With GAM, we obtain for rhombohedral Mo2TiSi2C5 [R3m] a density of states within about 0.4 eV of the Fermi energy of 0.396 states/eV per atom.
Calculations on Cr3NbTi2N6 [P3m1] with PBEsol yield a density of states within about 0.4 eV of the Fermi energy of 0.525 states/eV per atom, a spin polarization ratio near the Fermi energy of 24.65 % and a highest spin magnetic moment among all atomic sites of 2.073 Bohr magnetons.
With r2SCAN, we obtain for a neutral Ni vacancy (5-fold site) in HfTiNi2Si8 [P1] (36-atom cell) a density of states within about 0.4 eV of the Fermi energy of 0.366 states/eV per atom.
With r2SCAN, we obtain for orthorhombic Ga3ZnY4 [Pmm2] a density of states within about 0.4 eV of the Fermi energy of 0.809 states/eV per atom.